Calculated properties

According to transition-state theory on rev-vdW-DF2//r2SCAN+rVV10, the reaction [C7H8N]* + Ru(EtCp)2 → EtCp* + [C7H8N]Ru(EtCp) (Ru(EtCp)2 = bis(ethylcyclopentadienyl)ruthenium) at a full inhibitor layer of p-toluidine (bound by toluidine → C7H8N* + ½ H2; 5.6 per nm²) on bare TiN(100) (1.78 nm² cell, gas at 10 Pa) (remark: not checked against measurements; a surface atom is drawn up, over an unknown barrier; an inhibitor lifts off the surface, over an unknown barrier; from a constrained structure, not a true saddle; its electronic state is in doubt; the final products' energy is unknown; with estimated vibrations) has a log10 of the net rate per site in s⁻¹, ignoring competing reactions (150 °C) of -97.9, a log10 of the net rate per site in s⁻¹, ignoring competing reactions (250 °C) of -79.4 and a log10 of the net rate per site in s⁻¹, ignoring competing reactions (350 °C) of -66.7.

At the transition-state theory on r2SCAN+rVV10 level, the reaction Ru(EtCp)2 → C14H17Ru* + H* (by C-H scission; Ru(EtCp)2 = bis(ethylcyclopentadienyl)ruthenium) at a full inhibitor layer of thiophene (bound by thiophene → C4H3S* + ½ H2; 4.7 per nm²), less one molecule per cell, on bare Cu(111) (1.48 nm² cell, gas at 10 Pa) (remark: not checked against measurements; assumes that the H is carried off; with estimated vibrations) shows a log10 of the net rate per site in s⁻¹, ignoring competing reactions (150 °C) of -10.2, a log10 of the net rate per site in s⁻¹, ignoring competing reactions (250 °C) of -8.4 and a log10 of the net rate per site in s⁻¹, ignoring competing reactions (350 °C) of -7.1.

According to transition-state theory on HSE06-D3(BJ)//r2SCAN+rVV10, the reaction O-H* + HfCpCl3 → O-HfCl3* + CpH (HfCpCl3 = trichloro(cyclopentadienyl)hafnium) at a full inhibitor layer of acetylacetone (enol) (bound by Hacac + OH* → C5H7O2* + H2O; 3.3 per nm²) on amorphous HfO2 with 6.7 OH per nm² (1.19 nm² cell, gas at 10 Pa) (remark: not checked against measurements; a surface atom is drawn up, over an unknown barrier; an unconfirmed saddle; one patch of a glass that a learned potential made; with estimated vibrations) has a log10 of the net rate per site in s⁻¹, ignoring competing reactions (150 °C) of -22.1, a log10 of the net rate per site in s⁻¹, ignoring competing reactions (250 °C) of -18.3 and a log10 of the net rate per site in s⁻¹, ignoring competing reactions (350 °C) of -15.7.

At the transition-state theory on optB88-vdW//r2SCAN+rVV10 level, the reaction Ru(EtCp)2 → C14H17Ru* + H* (by C-H scission; Ru(EtCp)2 = bis(ethylcyclopentadienyl)ruthenium) at a full inhibitor layer of 1,3-diisopropylimidazol-2-ylidene (bound by IiPr → C9H15N2* + ½ H2; 1.9 per nm²), less one molecule per cell, on clean ruthenium (0001) surface (surface cell area 1.57 nm², p = 10 Pa) (remark: not checked against measurements; assumes that the H is carried off; with estimated vibrations) shows a log10 of the net rate per site in s⁻¹, ignoring competing reactions (150 °C) of 4.2, a log10 of the net rate per site in s⁻¹, ignoring competing reactions (250 °C) of 4.1 and a log10 of the net rate per site in s⁻¹, ignoring competing reactions (350 °C) of 4.1.

At the transition-state theory on optB88-vdW//r2SCAN+rVV10 level, the reaction CoCp(CO)2 → Co(C5H5)(CO)* + CO (CoCp(CO)2 = dicarbonyl(cyclopentadienyl)cobalt) at a full inhibitor layer of acetic acid (bound by AcOH + OH* → C2H3O2* + H2O; 0.7 per nm²) on methylated amorphous SiO2 (a model of SiOCH), with 2.8 Si-CH3 and 1.4 OH per nm² (1.45 nm² cell, gas at 10 Pa) (remark: not checked against measurements; one patch of a glass that a learned potential made; the slab may have a lower form; with estimated vibrations) shows a log10 of the net rate per site in s⁻¹, ignoring competing reactions (150 °C) of -16.2, a log10 of the net rate per site in s⁻¹, ignoring competing reactions (250 °C) of -13.2 and a log10 of the net rate per site in s⁻¹, ignoring competing reactions (350 °C) of -11.2.

According to transition-state theory on r2SCAN+rVV10, the reaction Ru(EtCp)(NC4H4) → Ru(NC4H4)* + EtCp* (Ru(EtCp)(NC4H4) = (ethylcyclopentadienyl)(pyrrolyl)ruthenium) on bare Pt(111) (1.07 nm² cell, gas at 10 Pa) (remark: this method missed its lab check on sticking probabilities; a lower, reacted state exists; crowded by its periodic images; its electronic state is in doubt; with estimated vibrations) has a log10 of the net rate per site in s⁻¹, ignoring competing reactions (150 °C) of 3.0, a log10 of the net rate per site in s⁻¹, ignoring competing reactions (250 °C) of 4.1, a log10 of the net rate per site in s⁻¹, ignoring competing reactions (350 °C) of 4.1 and a log10 of the net rate per site in s⁻¹, ignoring competing reactions (450 °C) of 4.0.

According to transition-state theory on HSE06-D3(BJ)//r2SCAN+rVV10, the reaction O-H* + Ru(tmm)(CO)3 → O-Ru(CO)3(tmm·H)* (Ru(tmm)(CO)3 = tricarbonyl(trimethylenemethane)ruthenium) at a full inhibitor layer of butanethiol (bound by BuSH + OH* → C4H9S* + H2O; 4.1 per nm²), less one molecule per cell, on amorphous MoO3 with 4.1 OH per nm² (a model of molybdenum's native oxide) (1.46 nm² cell, gas at 10 Pa) (remark: not checked against measurements; from a constrained structure, not a true saddle; one patch of a glass that a learned potential made; the product can fall back, so it assumes a further step that takes 1 s; with estimated vibrations) has a log10 of the net rate per site in s⁻¹, ignoring competing reactions (150 °C) of -16.8, a log10 of the net rate per site in s⁻¹, ignoring competing reactions (250 °C) of -13.7 and a log10 of the net rate per site in s⁻¹, ignoring competing reactions (350 °C) of -12.8.

At the transition-state theory on optB88-vdW//r2SCAN+rVV10 level, the reaction Ru(EtCp)2 → C14H17Ru* + H* (by C-H scission; Ru(EtCp)2 = bis(ethylcyclopentadienyl)ruthenium) at a full inhibitor layer of acetic acid (bound by AcOH + OH* → C2H3O2* + H2O; 3.8 per nm²), less one molecule per cell, on amorphous RuO2 film on Ru(0001) bearing 3.8 OH/nm² (model of the native oxide on Ru) (surface cell area 1.57 nm², p = 10 Pa) (remark: not checked against measurements; from a constrained structure, not a true saddle; its electronic state is in doubt; one patch of a glass that a learned potential made; the product can fall back, so it assumes a further step that takes 1 s; the reference layer relaxed to a lower form; with estimated vibrations) shows a log10 of the net rate per site in s⁻¹, ignoring competing reactions (150 °C) of -12.6, a log10 of the net rate per site in s⁻¹, ignoring competing reactions (250 °C) of -12.9 and a log10 of the net rate per site in s⁻¹, ignoring competing reactions (350 °C) of -13.2.

According to transition-state theory on rev-vdW-DF2//r2SCAN+rVV10, the reaction MoH(C5H5)2* + H2 → MoH2(C5H5)2* + H* (with that H on an atom that held the fragment, and then MoC10H12 leaves to the gas) on β-Si3N4(0001) with 6.0 OH and 6.0 NH per nm², carrying the product of O-H* + MoCp2H2 → O-MoH(C5H5)2* + H2 (surface cell area 1.50 nm², p = 10 Pa) (remark: not checked against measurements; an upper limit; the slab has a lower form) has a log10 of the net rate per site in s⁻¹, ignoring competing reactions (150 °C) of -12.5, a log10 of the net rate per site in s⁻¹, ignoring competing reactions (250 °C) of -9.5, a log10 of the net rate per site in s⁻¹, ignoring competing reactions (350 °C) of -7.5 and a log10 of the net rate per site in s⁻¹, ignoring competing reactions (450 °C) of -6.0.

At the transition-state theory on r2SCAN+rVV10 level, the reaction MoCl5 → MoCl4* + Cl* at a full inhibitor layer of (dimethylamino)trimethylsilane (bound by SiMe3(NMe2) + H* → SiC3H9* + C2H7N; 2.8 per nm²) on hydroxylated wurtzite ZnO(0001), with 5.6 bridging OH per nm² (1.44 nm² cell, gas at 10 Pa) (remark: not checked against measurements; from a constrained structure, not a true saddle; in the adsorbed product the ligand only bridges to the surface; the polar slab has an unscreened field; the product can fall back, so it assumes a further step that takes 1 s; the top may be a constrained point on the way into the layer; with estimated vibrations) shows a log10 of the net rate per site in s⁻¹, ignoring competing reactions (250 °C) of -11.0, a log10 of the net rate per site in s⁻¹, ignoring competing reactions (400 °C) of -11.8 and a log10 of the net rate per site in s⁻¹, ignoring competing reactions (550 °C) of -12.4.

According to transition-state theory on optB88-vdW//r2SCAN+rVV10, the reaction C8H18O3P* + H2 → OctPO3H2 + H* at a full inhibitor layer of octylphosphonic acid (bound by OctPO3H2 → PC8H18O3* + ½ H2; 5.4 per nm²) on bare W(110) (1.48 nm² cell, gas at 10 Pa) (remark: r2SCAN+rVV10 missed its lab check on layers' densities and losses; the loss may only thin the layer) has a log10 of the net rate per site in s⁻¹, ignoring competing reactions (150 °C) of -24.8, a log10 of the net rate per site in s⁻¹, ignoring competing reactions (250 °C) of -17.5, a log10 of the net rate per site in s⁻¹, ignoring competing reactions (350 °C) of -12.5 and a log10 of the net rate per site in s⁻¹, ignoring competing reactions (450 °C) of -9.0.

According to transition-state theory on optB88-vdW//r2SCAN+rVV10, the reaction F* + HfCl4 → Cl* + HfFCl3 on F-terminated amorphous Al2O3 (7.2 F nm⁻²) (surface cell area 1.11 nm², p = 10 Pa) (remark: r2SCAN+rVV10 missed its lab check on sticking probabilities; a higher saddle may lie on the way; a lower path may exist; includes a rearrangement of the surface; one patch of a glass that a learned potential made; other bonds change too; the product can fall back, so it assumes a further step that takes 1 s; the saddle may be that of another motion; the slab has a lower form) has a log10 of the net rate per site in s⁻¹, ignoring competing reactions (150 °C) of 3.0, a log10 of the net rate per site in s⁻¹, ignoring competing reactions (350 °C) of 3.8 and a log10 of the net rate per site in s⁻¹, ignoring competing reactions (450 °C) of 3.5.

At the transition-state theory on r2SCAN+rVV10 level, the reaction [C2H3O2]* + HfCl4 → Cl* + [C2H3O2]HfCl3* at a full inhibitor layer of acetic acid (bound by AcOH → C2H3O2* + ½ H2; 6.8 per nm²) on clean cobalt (0001) surface (surface cell area 1.47 nm², p = 10 Pa) (remark: not checked against measurements; from a constrained structure, not a true saddle; the product can fall back, so it assumes a further step that takes 1 s; the top may be a constrained point on the way into the layer; with estimated vibrations) shows a log10 of the net rate per site in s⁻¹, ignoring competing reactions (150 °C) of 0.4.

According to transition-state theory on optB88-vdW//r2SCAN+rVV10, the reaction Ru(tmm)(CO)3 → Ru(tmm)(CO)2* + CO (Ru(tmm)(CO)3 = tricarbonyl(trimethylenemethane)ruthenium) on Si(100)-(2×1), with one NH2 and one H on each dimer, and every NH2 on the same side of the row (1.18 nm² cell, gas at 10 Pa) (remark: r2SCAN+rVV10 missed its lab check on sticking probabilities) has a log10 of the net rate per site in s⁻¹, ignoring competing reactions (150 °C) of -12.5, a log10 of the net rate per site in s⁻¹, ignoring competing reactions (250 °C) of -10.1, a log10 of the net rate per site in s⁻¹, ignoring competing reactions (350 °C) of -8.5 and a log10 of the net rate per site in s⁻¹, ignoring competing reactions (450 °C) of -7.3.

At the transition-state theory on r2SCAN+rVV10 level, the reaction MoCl5 → MoCl4* + Cl* at a full inhibitor layer of butylphosphonic acid (bound by BuPO3H2 → PC4H10O3* + ½ H2; 5.2 per nm²) on bare cubic TaN(100), distorted (1.54 nm² cell, gas at 10 Pa) (remark: not checked against measurements; a structure isn't fully relaxed; each molecule is taken to wait as the bound ion; from a constrained structure, not a true saddle; its electronic state is in doubt; the adsorbed precursor is ionized, so this holds only at about one per cell; the final products' energy is unknown; the ideal slab's distortion is peculiar to this cell; with estimated vibrations) shows a log10 of the net rate per site in s⁻¹, ignoring competing reactions (250 °C) of -41.7, a log10 of the net rate per site in s⁻¹, ignoring competing reactions (400 °C) of -30.1 and a log10 of the net rate per site in s⁻¹, ignoring competing reactions (550 °C) of -23.1.

At the transition-state theory on rev-vdW-DF2//r2SCAN+rVV10 level, the reaction Si-H* + MoCl5 → Si-MoCl4* + HCl on H-terminated 4H-SiC(0001) (one H per surface Si atom) (surface cell area 0.98 nm², p = 10 Pa) (remark: this method missed its lab check on sticking probabilities; from a constrained structure, not a true saddle; on the hexagonally stacked one of this polytype's two terraces; with estimated vibrations) shows a log10 of the net rate per site in s⁻¹, ignoring competing reactions (150 °C) of -21.7, a log10 of the net rate per site in s⁻¹, ignoring competing reactions (250 °C) of -17.7, a log10 of the net rate per site in s⁻¹, ignoring competing reactions (350 °C) of -15.0 and a log10 of the net rate per site in s⁻¹, ignoring competing reactions (450 °C) of -13.0.